When praseodymium iridium boride (PrIr3B) in Cm, No. 8 is calculated with PBEsol, the formation energy from the elements is -0.57 eV atom⁻¹. We ran r2SCAN on titanium molybdenum carbide (TiMoC2) in R3m, No. 160 and found that its formation energy from the elements is -0.58 eV atom⁻¹.